At the r2SCAN level, WMnNiAl [F-43m] (+1.5% shear strain between [001] and [110]) shows a lowest ω_opt(Γ) (< 0 if imaginary) of 179.2 cm-1.
At the HSE06 level, Ca6Se3O2 [C2/m, no. 12] shows a lowest ω_opt(Γ) (< 0 if imaginary) of 54.43 cm-1.
At the HSE06 level, TiMoPtAl3 [Amm2] shows a lowest ω_opt(Γ) (< 0 if imaginary) of 118.0 cm-1.
According to r2SCAN, ZnBiP [I212121, no. 24] has a lowest ω_opt(Γ) (< 0 if imaginary) of 52.83 cm-1.
At the HSE06 level, PtNiGeSi [Pmm2, no. 25] (pressure: 7.5 GPa) shows a lowest ω_opt(Γ) (< 0 if imaginary) of 139.7 cm-1.
At the PBEsol level, KIrS2 [P3m1, no. 156] shows a lowest ω_opt(Γ) (< 0 if imaginary) of 92.56 cm-1.
At the r2SCAN level, RuPt [P4/mmm, no. 123] ([100], [001] shear strain component = +4.5%) shows a lowest ω_opt(Γ) (< 0 if imaginary) of 141.0 cm-1.
At the MEAM (force field) level, Mn2Fe3 [Fmmm, no. 69] shows a lowest ω_opt(Γ) (< 0 if imaginary) of 59.33 cm-1.